At the DFT (r2SCAN) level, ScZn2 [P6/mmm] shows an E_f of -0.41 eV atom⁻¹.
According to hybrid DFT (HSE06), GaAsO3 [R-3] has a theoretical smallest valence-to-conduction band separation at the same k-point of 5.16 eV.
At the r2SCAN+rVV10 level, Sn6Nb5Se16 [C2] shows a maximum on-site magnetic moment of 0.52 μ_B, a spontaneous magnetization of 0.00 T, a magnitude of the spin polarization at the Fermi level of 0.00 % and a lowest energy among non-FM spin configurations, referenced to FM of -9 meV per magnetic atom.
According to DFT (r2SCAN), Fe3AlN4 [P-4m2] has a G of 75 GPa and an elastic modulus of 198 GPa.
According to DFT (r2SCAN), Zr2CoAl3 [R-3m] has a bulk modulus of 125 GPa.
According to hybrid DFT (HSE06), 2H-WS2 [P63/mmc] has a theoretical band gap of 1.60 eV. In the lab, it shows a band gap of 1.35 eV (indirect, bulk).
At the r2SCAN+U+rVV10 level, CuCo3Si4O10Cl3 [Cm] shows a G of 27 GPa and an elastic modulus of 71 GPa.
At the r2SCAN+U level, FeAlCrO4 [P4_122] shows a bulk modulus of 199 GPa.